DFT results

With MS2, we obtain for a (11$\bar{2}$0)-oriented Al$_{4}$CoRu surface (R$\bar{3}$m, no. 166) (t$_{film}$ = 4.0 Å) a density of states within about 0.2 eV of the Fermi level of 0.530 states/eV per atom.
Calculations on a (101)-oriented LaP$_{2}$Ru$_{2}$ surface (I4/mmm, no. 139) (t$_{film}$ = 11.3 Å) with r2SCAN yield a density of states within about 0.2 eV of the Fermi level of 0.636 states/eV per atom.
With RPBE, we obtain for Al$_{2}$CuRh (P4/mmm, no. 123) a density of states within about 0.2 eV of the Fermi level of 0.296 states/eV per atom and a mean Fermi velocity of 7.130 10⁵ m/s.
With PBEsol, we obtain for GaRu$_{3}$ (P6$_{3}$/mmc, no. 194) a density of states within about 0.2 eV of the Fermi level of 1.423 states/eV per atom.
Calculations on a (001) film of Fe (about 8 Å thick, with Ni for the outermost Fe) with PBEsol (remark: doubtful: the cells may be in different spin or electronic states, so their differences needn't come from the stated change) yield a density of states within about 0.2 eV of the Fermi level of 1.047 states/eV per atom.
With rev-vdW-DF2, we obtain for a (101)-oriented ThCr2Si2-type As$_{2}$BaRh$_{2}$ surface (t$_{film}$ = 11.5 Å) a density of states within about 0.2 eV of the Fermi level of 0.563 states/eV per atom.
With r2SCAN, we obtain for a (010)-oriented AuCuSb surface (Pmm2, no. 25) (t$_{film}$ = 10.5 Å) a density of states within about 0.2 eV of the Fermi level of 0.351 states/eV per atom.
With PBEsol, we obtain for a (001)-oriented N$_{5}$NbTi$_{4}$ surface (Immm, no. 71) (t$_{film}$ = 15.0 Å) a density of states within about 0.2 eV of the Fermi level of 0.422 states/eV per atom.